Simulation summary

vacant Si site near the interface of Al₂O₃ on 4H-SiC(0001), 0.8 Å into 4H-SiC from interface 1, the Si face (0001) against Al₂O₃, site bonded to 3 C + 1 O
functional: r²SCAN
remark: one site in one model; the defect moves or rebonds away from this site; not converged with the cell's size; the same calculation in HSE06 missed its lab check
thermodynamic transition level ε(+2/-4) relative to the 4H-SiC valence band maximum: 1.18 eV

C on Si's site near the interface of nitrided SiO2 on 4H-SiC(11-20), 2.3 Å into the 4H-SiC from interface 1, at a site bonded to 3 C + 1 N
functional: HISS
remark: one site in one model; the same calculation in HSE06 missed its lab check
thermodynamic transition level ε(+1/0) relative to the 4H-SiC valence band maximum: 0.02 eV